{"formula": "La1 Pd2 Sr1", "sg": "P4/mmm", "xc": "PET-MAD-S 1.6 (machine-learned potential)", "bulk modulus K [GPa]": 52}
{"formula": "Y1 Zn2 Zr1", "sg": "P4/mmm", "xc": "DFT (PBEsol)", "bulk modulus K [GPa]": 88}
{"formula": "Al2 Ni1 Pt1", "sg": "Fm3̄m", "xc": "DFT (PBEsol)", "bulk modulus K [GPa]": 188}
{"formula": "Li1 O2 Rb1 Zn1", "sg": "P3m1", "xc": "PET-OMAD-S (machine-learned potential)", "bulk modulus K [GPa]": 72}
{"formula": "ordered NaCd₀.₅Zn₀.₅P", "sg": "P6̄m2", "xc": "DFT (PBEsol)", "bulk modulus K [GPa]": 40}
{"formula": "ordered Ti₀.₅Zr₀.₅Si", "sg": "C2/m", "xc": "DFT (PBEsol)", "bulk modulus K [GPa]": 130}
{"formula": "Al1 B3 Ga2 N2 Sb4", "sg": "Cm", "xc": "DFT (PBEsol)", "bulk modulus K [GPa]": 82}
{"formula": "ordered MgHfAs₁.₅P₀.₅", "sg": "Pm", "xc": "DFT (PBEsol)", "bulk modulus K [GPa]": 87}